DFT results

Q: What does DD-r²SCAN give for a Mg-for-Hf substitution neighboring a Ti-for-Hf substitution in monoclinic HfO2 (spin magnetic moments of 1 and 0 μB in charge states -1 and -2, respectively) (remark: one charge is never the lowest (negative U); from an extrapolated curve; such values missed their lab check)?
A: The reorganization energy in charge state -1, from the optimized geometry of charge state -2 is 1.33 eV and the SHR in charge state -1, from the geometry of charge state -2 is 39.

Task: estimate the HSE06 on r²SCAN geometries result for Co substituting for Ge at the Lomer dislocation in Ge [Fd-3m, No. 227] (Burgers vector 1/2⟨110⟩, line along ⟨110⟩, glide plane (001), core structure: 5/7 ring, one defect per 16.1 Å of line) (remark: not checked against measurements; an electronic state is unsure; the crystal between the cell's cores is strongly sheared).
Answer: thermodynamically stable defect charge state at the core, EF at 12% of the band gap above the VBM -1 e, thermodynamically stable defect charge state in bulk, EF at 12% of the band gap above the VBM 0.00 e, charge transition level ε(0/-1) in the bulk, relative to the VBM 0.11 eV and charge transition level ε(-1/-2) in the bulk, relative to the VBM 0.25 eV

Q: What does r²SCAN+rVV10//rev-vdW-DF2 give for *MoBr4 → *MoBr3 + *Br on Mo(110) predosed with aluminum to 14.3 atoms nm⁻² (surface cell area 1.12 nm²) (remark: the same calculation in rev-vdW-DF2 missed its lab check on clean surfaces' barriers)?
A: The transition-state energy referenced to the vapor-phase reactant is -3.64 eV.

Task: estimate the PBE0-D3(BJ)/SMD//B3LYP-D4 result for the aqueous oxidation of the Si-Si bond of SiH(OSiH3)2-SiH3 (a cluster model of silicon's native oxide) by H2SO5 (one-step oxidation by 1 molar preassociated etchant with 3 added explicit waters) (remark: this method missed its lab check; the change with temperature is unreliable).
Answer: log10 of the Eyring rate constant per bond (s⁻¹) at 80 °C and 1 M preassociated etchant -2.7 and log10 of the Eyring rate constant per bond (s⁻¹) at 130 °C and 1 M preassociated etchant -2.0

Task: estimate the r²SCAN+rVV10 result for the band of the Si-O stretch of OH bonded to Hf and Si (one mode per cell) at the reacting site after the step Ge-O-H* + HfCl4 → Ge-O-HfCl3* + HCl (earlier: GeCl4 binds at O-H and loses Cl as HCl, then H2O replaces the grafted group's Cl with OH, releasing HCl (three times)) on SiO2(101) (α-cristobalite, 4.9 single silanols/nm²) (cell area 1.6 nm²) (remark: such values missed their lab check in r2SCAN+rVV10; the product may have lower forms; less sure, as it couples to atoms that were held).
Answer: band position (harmonic approximation) 795 cm^-1 and ω_harm (D in place of H) 786 cm^-1

Q: What does r2SCAN give for Li diffusing by the vacancy mechanism in RuSi [Pm-3m, No. 221] (occupying the Si lattice site, associated with a missing Si atom)?
A: The Bader charge on Li in the most stable configuration is 0.84 e, the local magnetic moment on Li in the most stable configuration is 0 Bohr magnetons, the ΔV_rel (ground state) is -8.1 Å^3, the minimum Li-Ru distance in the ground state is 2.57 angstrom and the minimum Li-Si distance in the ground state is 2.82 angstrom.

Q: What does RPBE give for Mn_3 on F-terminated TiN(111), F filling every site of the next N layer (lowest total energy among the structures sampled, no cluster-surface reaction) (remark: the same calculation in r2SCAN+rVV10 missed its lab check; rests on an intact structure that is metastable against reacting with the surface; an idealized termination)?
A: The energy released per atom on forming the adsorbed cluster from free gas-phase atoms (positive if exothermic) is 0.79 eV.

Q: What does B3LYP-D4/C-PCM give for the first transition state in the aqueous oxidation of the Ge-Ge bond of GeH(OH)2-GeH3 (a cluster model of germanium) by H2SO5 (3 further explicit waters, etchant at 1 mol/L, its parts already together, multistep oxidation; at this point: Ge-O forms)?
A: The length of the Ge–Ge bond to the leaving group is 2.439 angstrom, the imaginary frequency (absolute value) is 39 cm^-1, the length of the forming Ge–O bond is 3.165 angstrom and the bond angle between the attacking and departing groups is 69 degrees.

Task: estimate the HSE06 on r²SCAN geometries result for a Zn atom (bonded to 4 O at 1.96 to 2.08 Å) in amorphous indium zinc oxide with an atomic In:Zn ratio of 1:1 (quenched sample no. 5, free of defects) (remark: such values missed their lab check; a learned potential made the glass).
Answer: C_Q(⁶⁷Zn) -16.2 MHz

Q: What does RPBE//rev-vdW-DF2 give for Ir(cyclo[C(CHCH3)CHCHCHCH])* on Ir(111) precovered by N (3.9 per nm²) (surface cell area 1.03 nm²) (remark: the same calculation in rev-vdW-DF2 missed its lab check on clean surfaces)?
A: The E_form (ref. Ir(s), CH4(g), H2(g)) is 9.16 eV and the change in adsorbate binding energy from the clean surface (positive = weakened, negative = strengthened) is 0.57 eV.

Task: estimate the DD-r²SCAN result for an Ir-for-Ga substitution in cubic GaAs (spin magnetic moments of 0 and 1 μB in charge states +2 and +1, respectively) (remark: such barriers missed their lab check, and real ones can be far lower).
Answer: Marcus activation energy for electron capture by the defect in charge state +2 2.05 eV, classical barrier for hole capture at charge state +1 (configuration-coordinate diagram) 0.00 eV and activation barrier for capture of a hole at charge +1, Marcus model 0.00 eV

Task: estimate the HSE06 on r²SCAN geometries result for an H atom (of a hydroxyl; nearest O at 0.990 and 1.90 Å; its O has Ga at 1.95 Å (which has 4 O), In at 2.20 Å (5 O), In at 2.35 Å (6 O)) at interstitial H (charge +1; as a hydroxyl; nearest metals Ga at 2.4 Å, In at 2.5 Å, In at 2.8 Å, In at 2.9 Å and In at 3.0 Å) in non-crystalline In–Ga–Zn oxide with [In]:[Ga]:[Zn] = 3:2:1 (remark: such values missed their lab check, which had only other elements; a learned potential made the glass).
Answer: quadrupolar coupling C_Q(²H) 0.226 MHz and quadrupole asymmetry parameter η 0.06

Task: estimate the r²SCAN on HSE06 geometries result for a Rh-for-Ga substitution in beta-Ga2O3 (charge +2, spin 1, on the Ga site with 6 O at a mean 2.00 Å, about Cs symmetry, nucleus: O with 1 Rh at 1.91 Å and 2 Ga at 1.91 Å, 1.91 Å from the atom with the most spin).
Answer: spin-up minus spin-down electron count in the atom's Voronoi cell 0.205 electrons

Task: estimate the r²SCAN+rVV10 result for the band of the rock of CH3 bonded to three Ru (the higher in wavenumber of 2 such; one mode per cell) at the reacting site before the step Me* + H* → CH4 (earlier: CH4 dissociates at a bond to H) on clean Ru(0001) (cell area 1.0 nm²) (remark: such values missed their lab check in r2SCAN+rVV10).
Answer: band position (harmonic approximation) 534 cm^-1 and ω_harm (D in place of H) 405 cm^-1

Task: estimate the r²SCAN on HSE06 geometries result for La on Hf's site next to Sc on Hf's site in HfZrO4 [Pc] (polar orthorhombic phase, Hf and Zr in alternate (001) planes, charge -1, spin 1/2, about C1 symmetry, nucleus: O with 1 O at 2.08 Å, 1 Zr at 2.09 Å, 1 Sc at 2.10 Å and 1 La at 2.31 Å, with the most spin) (remark: this charge is never the stable one).
Answer: e²qQ/h for ¹⁷O -8.26 MHz and spin-up minus spin-down electron count in the atom's Voronoi cell 0.499 electrons

Task: estimate the r²SCAN+rVV10 result for the band of the bend of OH bonded to Hf and two La (the 2nd highest in wavenumber of 3 such; one mode per cell) at the reacting site after the step O-H* + HfCl4 → O-HfCl3* + HCl on hydroxylated hexagonal La2O3(0001) surface with 10.0 OH/nm² (cell area 1.2 nm²) (remark: such values missed their lab check in r2SCAN+rVV10; one of several forms of this termination; the product may have lower forms).
Answer: band position (harmonic approximation) 791 cm^-1 and ω_harm (D in place of H) 581 cm^-1